DFT results

r²SCAN run on BiMgRh₂O₆ (R3) finished: magnetic moment = 0.06 μB/atom
r²SCAN run on Ca₂MnPd₃Sb₄ (P4̄m2) finished: magnetic moment = 0.39 μB/atom
r²SCAN run on Mn₇GaN₂ (P4/mmm) finished: magnetic moment = 0.99 μB/atom [experiment: Mn3.5Ga0.5N (alloy, perovskite, Pm-3m): saturation moment per atom 0.143 μB (0 K)]
r2SCAN+rVV10 run on Ba₄PuS₆ (R3̄c) finished: magnetic moment = 0.00 μB/atom
r2SCAN+U run on BaMnWO₆ (P312) finished: magnetic moment = 0.33 μB/atom
r²SCAN run on Zr₄CoC₂ (Cmcm) finished: magnetic moment = 0.00 μB/atom
r2SCAN+U+rVV10 run on C6H20CoN2O12 (P-1) finished: magnetic moment = 0.07 μB/atom
r²SCAN run on WCrAl₂ (P4mm) finished: magnetic moment = 0.00 μB/atom
r2SCAN+U run on CaNpO₂(SeO₃)₂ (P1̄) finished: magnetic moment = 0.00 μB/atom
r²SCAN run on VGe2 (Fddd) finished: magnetic moment = 0.06 μB/atom
r2SCAN+rVV10 run on K2PaTe3 (C2/m) finished: magnetic moment = 0.00 μB/atom
r2SCAN+U run on BaNiPuO₆ (C2/c) finished: magnetic moment = 0.00 μB/atom